Calculated properties

compound & system & theory & remark & result \\
\hline
a Ge dangling bond (backed by three Ge) near the interface of GeO2 on Ge(001) & 1.4 Å into the Ge from interface 2 & hybrid DFT (HSE06) & one site in one model; this method failed its lab check on Si and SiC & Fermi energy relative to the Ge VBM at which charge states 0 and -1 are equally stable 0.12 eV; thermodynamic transition level (0/-1), energy below the conduction band minimum of Ge 0.54 eV; thermodynamic charge-state transition energy (0/-1) measured from the valence band top of amorphous GeO$_2$ 3.29 eV; E$_{CBM}$(a-GeO$_2$) − ε(0/-1) 1.89 eV \\
Ge dangling bond with three Ge back-bonds in the near-interface region of Ge(001) covered by HfO$_2$ & in the germanium layer, 0.6 Å away from interface 2 with HfO$_2$, bottom (001) face & hybrid DFT (HSE06) & one site in one model; one charge is only metastable; this method failed its lab check on Si and SiC & Fermi energy relative to the Ge VBM at which charge states +1 and 0 are equally stable -0.29 eV; thermodynamic transition level (+1/0), energy below the conduction band minimum of Ge 0.95 eV; thermodynamic charge-state transition energy (+1/0) measured from the valence band top of amorphous HfO$_2$ 1.51 eV; E$_{CBM}$(a-HfO$_2$) − ε(+1/0) 4.05 eV; Fermi energy relative to the Ge VBM at which charge states 0 and -1 are equally stable -0.04 eV; thermodynamic transition level (0/-1), energy below the conduction band minimum of Ge 0.70 eV \\